InPdMgSc in F-43m
functional: DFT-r2SCAN
B0: 92 GPa

ZnTaNbO6 in P1, gap: HSE06, wavelength: 589, thickness: 500
functional: r2SCAN with independent particles and HSE06's gap, where absorption reaches 1 per μm
remark: by direct transitions alone, 0.25 eV above the indirect gap
absorption onset (α = 1 μm⁻¹): 5.44 eV

NaSbSe2 in C2/c
functional: G0W0@r2SCAN (with r2SCAN's spin-orbit coupling added)
calculated lowest direct G₀W₀ quasiparticle gap including SOC: 1.41 eV
calculated difference between the direct and fundamental band gaps (G0W0+SOC): 0.04 eV

In5Ta5O4CN2F20 in P4mm
functional: DFT-HSE06
calculated smallest valence-to-conduction band separation at the same k-point: 4.18 eV
bandgap calculated with spin–orbit coupling (SOC): 4.02 eV
D_calc: 4.23 g/cm³
energy above the lowest-energy combination of other phases: 28 meV/atom